Calculated properties

Au2MnF6 (space group P4_2/mnm) was studied in PBE+U, where its energy of formation equals -1.7 eV per atom.
Pt2Pd3Ge2V3 (space group P3m1) was studied in r2SCAN meta-GGA, where its energy of formation equals -0.1 eV per atom.
Within SCAN, rutile GeO2 (Pnnm before geometry optimization) is found to have an energy of formation of -1.9 eV per atom. In the lab, it shows a formation enthalpy of -2.0045 eV/atom (crII, 298.15 K).
SnZn2SeTe2 (space group Cm) was studied in MACE-MPA-0 (machine-learned potential), where its energy of formation equals -0.4 eV per atom.
Ge2BiGaTe5 (space group R3m) was studied in rev-vdW-DF2, where its energy of formation equals -0.1 eV per atom.
Within PET-OMAD-S (machine-learned potential), Ga2Al2N3Sb (space group Pm) is found to have an energy of formation of -0.5 eV per atom.
CdHgTe2 (space group R3m) was studied in r2SCAN meta-GGA, where its energy of formation equals -0.4 eV per atom.
Within r2SCAN meta-GGA, BaPbSn2O6 (space group P4/mmm) (remark: doubtful: it includes the strain energy of another functional's geometry) is found to have an energy of formation of -2.1 eV per atom.
Within GGA-PBEsol, Li2MnO3 (space group C2/m) (remark: not the ground state) is found to have an energy of formation of -1.6 eV per atom.
Fe2Pt3Ni3 (space group P4mm) was studied in r2SCAN meta-GGA (remark: doubtful: it includes the strain energy of another functional's geometry), where its energy of formation equals -0.2 eV per atom.
β-SiC was studied in PBE+D3, where its energy of formation equals -0.3 eV per atom. In experiments on SiC (F-43m), the formation enthalpy is -65.3 kJ/mol (β, cubic, 298 K).
Within DFT-LDA, ZrSnS4 (space group P3m1) (remark: doubtful: it includes the strain energy of another functional's geometry) is found to have an energy of formation of -1.1 eV per atom.
B2NSb (space group P-6m2) was studied in PBE+rVV10L, where its energy of formation equals 1.6 eV per atom.
Lu2CdS4 thiospinel was studied in PBE+D3(BJ) (remark: doubtful: it includes the strain energy of another functional's geometry), where its energy of formation equals -1.8 eV per atom.
GeMoCS (space group P-6m2) was studied in MACE-MPA-0 (machine-learned potential), where its energy of formation equals 0.3 eV per atom.
Al7PAs6 (space group R3) was studied in r2SCAN+D3(BJ), where its energy of formation equals -0.6 eV per atom.
Within DFT-LDA, PbZn5STe5 (space group P3m1) is found to have an energy of formation of -0.3 eV per atom.
Within GGA-PBEsol, SnGeTe2 (space group P4/mmm) is found to have an energy of formation of -0.2 eV per atom.
Within GGA-PBE, YVCo3C (space group P6/mmm) is found to have an energy of formation of -0.2 eV per atom.
Within GGA-PBEsol, LiVNbO4 (space group P4_322) (remark: not the ground state) is found to have an energy of formation of -2.3 eV per atom.
Within PBE+D3(BJ), Pt3S2Se4 (space group C2/m) is found to have an energy of formation of -0.4 eV per atom.
Within GGA-PBEsol, HfSi4C5 (space group R3m) is found to have an energy of formation of -0.1 eV per atom.
ZrNbIr2 (space group Amm2) was studied in DFT-LDA (remark: doubtful: it includes the strain energy of another functional's geometry), where its energy of formation equals -0.6 eV per atom.
Within GGA-PBEsol, Ni3Ag3GaBi (space group Pmm2) is found to have an energy of formation of 0.1 eV per atom.